Simulation summary

TaSe3(001)/Sr2TiO4(110) was studied in r2SCAN+rVV10 (remark: this method failed a lab check: work of separation), where its ideal work of separation equals 0.57 J/m².

Within r2SCAN+rVV10, Cu2ZnGeS4(110)/HgCdTe2(112) [zincblende (110)] is found to have an ideal work of separation of 0.37 J/m², a shortest distance across the interface of 2.52 Å and a dipole potential step across the interface of 0.69 eV.

Within r2SCAN+rVV10, Ti(0001)/Si2N2O(110) (remark: this method failed a lab check: work of separation) is found to have an ideal work of separation of 3.07 J/m².

Within r2SCAN+rVV10, Pm-3m NbIr3(111) on C2/c Ta2O5(100) (remark: this method failed a lab check: work of separation) is found to have an ideal work of separation of 1.99 J/m².